- Y2ZnSb4 in P-4m2: optPBE-vdW electronic density of states near the Fermi level (within about 0.2 eV) 0.351 states/eV per atom